gamma-trisilicon tetranitride in Fd-3m, point defect Mg_Si (6-fold site), 16.7% Mg by DFT (r2SCAN) → net spin moment of the cell 2 μB, largest spin moment on one atom 0.272 μB
La2YLuO6 in P2_1/c, point defect Ti_Lu, 1 in 4 by DFT (PBEsol) → net spin moment of the cell 1 μB, largest spin moment on one atom 0.595 μB